Q: What does CHGNet 0.3.0 (machine-learned potential) give for Ga2AlN3 (P3m1, #156) (-1.5% uniaxial strain along [11-20])?
A: The E_strained − E_unstrained is 1.525 meV per atom and the axial stress under uniaxial loading (tensile positive) is -2.927 GPa.

Task: estimate the RPBE result for MnFeNi (Fmm2, #42).
Answer: magnetization M 0.0 Bohr magnetons per atom